Simulation summary

Cd4SSe2Te (P3m1), ordering with P3m1 symmetry, 10% of pairs unlike by DFT-PBEsol → formation energy -0.51 eV per atom
HgGeO3 (R32), under an applied pressure of 12 GPa by DFT-PBEsol → volume 11.0 Å³ per atom